First-principles data

interfacial Pd in the Cu(111)/TaN(111) coincidence cell (rocksalt TaN terminated by Ta), most stable site, one solute atom per 0.72 nm², matched at 13:9 surface cells, rotated by 13.9°, TaN strained by -2.3% and -2.3% by DFT-r2SCAN (remark: an idealized interface, with no sites tried inside the TaN; the partner has distorted) => shortest Pd-Cu distance from the solute 2.48 Å, shortest Pd-Ta distance from the solute 2.67 Å, Bader charge of the Pd solute -0.73 e, Voronoi volume of the Pd solute 13.2 Å³